When an Al atom occupying a Si lattice site next to a N-site vacancy in β-silicon nitride (defect charge +2, at the N position coordinated by 3 silicon atoms at 1.73 Å) is calculated with DFT (r2SCAN), the q_Bader(N) for one atom 2.0 Å from the defect center is -2.32 e, the average partial charge from Bader analysis of 2 nitrogen atoms 2.1 Å away from the defect center is -2.33 e, the average partial charge from Bader analysis of 3 nitrogen atoms 3.0 Å away from the defect center is -2.30 e, the average partial charge from Bader analysis of 2 silicon atoms 3.2 Å away from the defect center is 2.96 e, the average partial charge from Bader analysis of 2 nitrogen atoms 3.4 Å away from the defect center is -2.30 e and the average partial charge from Bader analysis of 2 silicon atoms 3.5 Å away from the defect center is 3.09 e.